Computed values

At the HSE level, Mn replacing Si in beta-Si3N4 (charge 0, spin 3/2, about Cs symmetry, nucleus: N with 2 Si at 1.69 to 1.72 Å and 1 Mn at 1.85 Å, 1.85 Å from the atom with the most spin, mean of 2 alike) shows a nitrogen-14 hyperfine interaction tensor eigenvalue closest to zero of 0.42 MHz, a ¹⁴N principal hyperfine coupling constant (middle by magnitude) of 1.85 MHz, a ¹⁴N HFC tensor principal value of greatest magnitude of 3.61 MHz and a core contribution to A_iso(¹⁴N) of -0.60 MHz.
At the HSE level, an interstitial H atom adjacent to a vacant Ga site in GaN (charge -1, spin 1/2, about C1 symmetry, nucleus: N with 3 Ga at 1.93 to 1.94 Å, with the most spin) shows a nitrogen-14 hyperfine interaction tensor eigenvalue closest to zero of -2.46 MHz, a ¹⁴N principal hyperfine coupling constant (middle by magnitude) of -2.53 MHz, a ¹⁴N HFC tensor principal value of greatest magnitude of 112 MHz and a core contribution to A_iso(¹⁴N) of -39.0 MHz.